First-principles data

Compound & Symmetry & Case & Method & Result \\
\hline
wurtzite AlN & - & Be–S defect pair (Be_Al–S_N), charge +1, spin 1/2, about Cs symmetry, nucleus: Be with 2 N at 1.63 Å and 1 S at 2.04 Å, part of the defect, 2.5 Å from the atom with the most spin & r2SCAN on HSE06 geometries & isotropic hyperfine coupling constant for ⁹Be 2.36 MHz; ⁹Be dipolar HFC constant A_dip (A∥ = A_iso + 2A_dip) -0.59 MHz; ⁹Be nuclear quadrupolar coupling constant C_Q -2.07 MHz; ∫(ρ↑ − ρ↓) dV over the atom's Voronoi cell 0.007 electrons \\
h-BN & P6_3/mmc, hexagonal & Be–C defect pair (Be_B–C_B), at the measured lattice, charge -1, spin 1/2, about Cs symmetry, nucleus: Be with 3 N at 1.55 to 1.56 Å, part of the defect, 2.53 Å from the atom with the most spin & HSE & isotropic hyperfine coupling constant for ⁹Be -0.16 MHz; ⁹Be dipolar HFC constant A_dip (A∥ = A_iso + 2A_dip) -0.23 MHz; ⁹Be nuclear quadrupolar coupling constant C_Q 2.38 MHz; asymmetry of the EFG tensor 0.13; ∫(ρ↑ − ρ↓) dV over the atom's Voronoi cell 0.012 electrons; p-projected spin magnetization within the atom's PAW sphere 0.004 electrons \\
β-Ga2O3 & C2/m & Be on Ga's site next to Fe on Ga's site, charge -1, spin 5/2, on the Ga site with 4 O at a mean 1.84 Å and the Ga site with 6 O at a mean 2.00 Å, about C1 symmetry, nucleus: Be with 4 O at 1.65 to 1.81 Å, part of the defect, 3.17 Å from the atom with the most spin & DD-PBE0 on HSE06 geometries & isotropic hyperfine coupling constant for ⁹Be -0.28 MHz; ⁹Be dipolar HFC constant A_dip (A∥ = A_iso + 2A_dip) -0.37 MHz; ⁹Be nuclear quadrupolar coupling constant C_Q 0.36 MHz; ∫(ρ↑ − ρ↓) dV over the atom's Voronoi cell 0.007 electrons \\